Calculated properties

CdZn3Se2Te2 (space group Cm), +3.6% biaxial strain in the (001) plane, other dimensions held / PET-MAD-S 1.6+D3(BJ) (machine-learned potential) / E_strain: 23.22 meV per atom / average in-plane stress (tensile positive): 3.586 GPa
ordered In0.75Al0.25As (space group #156), biaxial ε∥ = +1.5%, (0001) plane / r2SCAN+D3(BJ)-ATM / E_strain: 4.978 meV per atom / average in-plane stress (tensile positive): 1.948 GPa
CaMg2N2 (space group P-3m1), -2.25% uniaxial strain along [0001], other dimensions held / BLYP / E_strain: 3.896 meV per atom / uniaxial tensile stress (negative in compression): -4.000 GPa
Zr2PbGeS6Se2 (space group #8), biaxial ε∥ = -0.5%, (100) plane / rVV10 / E_strain: 0.285 meV per atom / average in-plane stress (tensile positive): -0.370 GPa
Mg4GeSe5 (space group #87), biaxial ε∥ = +0.5%, (001) plane / PBEsol / E_strain: 0.479 meV per atom / average in-plane stress (tensile positive): 0.736 GPa
ZrSi2C3 (space group #44), -3% [010] uniaxial strain / AM05 / E_strain: 6.694 meV per atom / uniaxial tensile stress (negative in compression): -5.828 GPa
GeSb2Te4 (space group #160), biaxial ε∥ = -2%, (0001) plane / r2SCAN+rVV10 / E_strain: 6.843 meV per atom / average in-plane stress (tensile positive): -1.786 GPa
Sn2GeSi (space group R3m), +1.5% biaxial strain in the (0001) plane / GFN1-xTB (tight binding) / E_strain: 3.854 meV per atom / average in-plane stress (tensile positive): 1.374 GPa
ScAl2CNO (space group #166), +3% [11-20] uniaxial strain / PBEsol / E_strain: 9.485 meV per atom / uniaxial tensile stress (negative in compression): 9.021 GPa
ordered In1.5Ga0.5NAs (space group #8), +1% equibiaxial strain in (010), other strain components zero / PET-MAD-S 1.6+D3(BJ) (machine-learned potential) / E_strain: 2.694 meV per atom / average in-plane stress (tensile positive): 2.122 GPa
Pb3SnSeTe3 (space group #123), biaxial ε∥ = +1%, (001) plane / LDA / E_strain: 2.808 meV per atom / average in-plane stress (tensile positive): 1.431 GPa
CsInBr2 (space group #166), biaxial ε∥ = +2.25%, (0001) plane / PBEsol / E_strain: 1.629 meV per atom / average in-plane stress (tensile positive): 0.286 GPa
ordered MgS0.5Se0.5 (space group #122), -3% equibiaxial strain in (001), other strain components zero / r²SCAN / E_strain: 17.36 meV per atom / average in-plane stress (tensile positive): -4.000 GPa
Mg2CdZn3Te6 (space group #156), biaxial ε∥ = +1.6%, (0001) plane / r²SCAN / E_strain: 4.013 meV per atom / average in-plane stress (tensile positive): 1.253 GPa
BaAg2GeSSe3 (space group #1), -2% [100] uniaxial strain / PET-OMat-S (machine-learned potential) / E_strain: 1.266 meV per atom / uniaxial tensile stress (negative in compression): -0.750 GPa
2H-InAs, +1.6% [0001] uniaxial strain / LDA / E_strain: 2.172 meV per atom / uniaxial tensile stress (negative in compression): 1.635 GPa
low-pressure Mg3BN3, +1.5% [1-100] uniaxial strain / PBEsol / E_strain: 0.915 meV per atom / uniaxial tensile stress (negative in compression): 1.603 GPa
Sb4Se3 (space group R-3m), +1% uniaxial strain along [1-100] / rVV10 / E_strain: 0.503 meV per atom / uniaxial tensile stress (negative in compression): 0.536 GPa
NiAs-type AlAs (space group #194), +2% [0001] uniaxial strain / LDA (remark: doubtful) / E_strain: 2.527 meV per atom
atokite (Pd3Sn), biaxial ε∥ = +1.5%, (111) plane / r²SCAN / E_strain: 5.686 meV per atom / average in-plane stress (tensile positive): 3.644 GPa
Ga4In2PSb5 (space group P3m1), +2.4% biaxial strain in the (11-20) plane, other dimensions held / MACE-MPA-0 (machine-learned potential) / E_strain: 11.67 meV per atom / average in-plane stress (tensile positive): 2.440 GPa
α-TeO2 (space group #92), biaxial ε∥ = -2%, (110) plane / r²SCAN / E_strain: 4.993 meV per atom / average in-plane stress (tensile positive): -2.875 GPa
NiSn4 (space group #139), biaxial ε∥ = +2.4%, (001) plane / MACE-MPA-0 (machine-learned potential) / E_strain: 11.56 meV per atom / average in-plane stress (tensile positive): 3.034 GPa
InGaZnO4 (space group R3m), +1.5% uniaxial strain along [1-100], other dimensions held / PET-OMat-S (machine-learned potential) / E_strain: 1.917 meV per atom / uniaxial tensile stress (negative in compression): 3.338 GPa